| Formula | Space group | Case | Method | Remark | Result |
|---|---|---|---|---|---|
| SnSr4Te5 | R-3m | - | DFT-PBEsol | without LO-TO splitting | highest phonon wavenumber at q = 0 (without LO–TO splitting) 160 cm⁻¹ |
| AuK3Se2 | R-3c | - | WC | doubtful: it includes the strain energy of another functional's geometry | formation energy -0.9 eV atom⁻¹ |
| CuIrHf | Cmcm | biaxially strained by +0.8% in the (010) plane | DFT (r2SCAN) | - | D(E) averaged from about 0.2 eV below to about 0.2 eV above E_F 0.567 states/eV per atom; energy relative to the unstrained structure 1.711 meV/atom; mean in-plane stress (negative in compression) 2.135 GPa |
| Cr2S3Se | P3m1 | at 8 GPa | r2SCAN+D3(BJ) | - | cell volume per atom 15 Å³/atom |
| SnGe | Cmc2_1 | - | hybrid DFT (HSE06) | - | D(E) averaged from about 0.2 eV below to about 0.2 eV above E_F 0.449 states/eV per atom; average Fermi velocity 8.317 10⁵ m/s |
| EuOH | R-3m | biaxially strained by -4.5% in the (0001) plane | hybrid DFT (HSE06) | - | net magnetic moment μ 2.0 μB/atom |
| AlGa2NP2 | I-4m2 | uniaxial ε_[001] = +3%, ε_⊥ = 0 | PBEsol+D3(BJ) | - | calculated band gap 0.4 eV |
| Cu5Au3 | Cmmm | under an applied pressure of 6 GPa | BEEF-vdW | - | D(E) averaged from about 0.2 eV below to about 0.2 eV above E_F 0.299 states/eV per atom |
| NiTaAs | P6_3/mmc | - | PET-OMat-S (machine-learned potential) | without LO-TO splitting | highest phonon wavenumber at q = 0 (without LO–TO splitting) 330 cm⁻¹ |
| Ga2Al4P5As | P3m1 | - | DFT (r2SCAN) | - | lowest optical phonon frequency at Γ (imaginary shown as negative) 53.71 cm⁻¹; one-third of the trace of the high-frequency dielectric tensor 8.161; polarization-averaged long-wavelength refractive index 2.857; optical birefringence (extraordinary minus ordinary) -0.007 |
| GaSc2P | Cmcm | biaxially strained by +1% in the (001) plane | r2SCAN+D3(BJ) | - | calculated band gap 0.0 eV |
| SrLiP | P4/nmm | - | PET-MAD-S 1.6 (machine-learned potential) | - | B_0 46 GPa |